Simulation summary

Task: estimate the HISS result for WMoSi2C4 [P3m1] (-1% uniaxial strain along [0001]).
Answer: calculated energy band gap 0.00 eV

Task: estimate the r2SCAN result for Nb2Ta [C2/m] (uniaxial [100] strain of +1.5%).
Answer: calculated energy band gap 0.00 eV

Q: What does r²SCAN+rVV10 give for GaAl7Sb8 [P3m1]?
A: The calculated energy band gap is 0.92 eV.

Task: estimate the r2SCAN result for MnSi4 [Im-3m] (on the lattice of MnGe4).
Answer: calculated energy band gap 0.00 eV

Q: What does HSE06 give for Sc2Pd2Zn [Immm]?
A: The calculated energy band gap is 0.00 eV.

Task: estimate the HSE06 result for LuSc2Ga2N5 [R-3m].
Answer: calculated energy band gap 2.03 eV

Task: estimate the PBEsol result for Ti2HfCN2 [Imm2] (with the lattice vectors of Ti2NbCN2).
Answer: calculated energy band gap 0.00 eV

Task: estimate the CAM-B3LYP result for CsBaSrO6I [R3].
Answer: calculated energy band gap 7.22 eV

Task: estimate the HSE06 result for chalcopyrite ZnSnAs2 (uniaxial [001] strain of -1.6%).
Answer: calculated energy band gap 0.63 eV
As measured, unstrained ZnSnAs2 (I-42d) has a band gap of 0.67 eV.

Task: estimate the MN12-SX result for wurtzite BeO [P63mc] (+2% (10-10) biaxial strain).
Answer: calculated energy band gap 9.19 eV
As measured, unstrained BeO (wurtzite, P63mc) has a band gap of 10.63 eV (77 K, direct).

Task: estimate the HSE06 result for Heusler GdCu2In.
Answer: calculated energy band gap 0.00 eV

Q: What does PBEsol+DMFT give for CrIr3 [Pm-3m] (uniaxial [111] strain of +3%)?
A: The calculated energy band gap is 0.00 eV.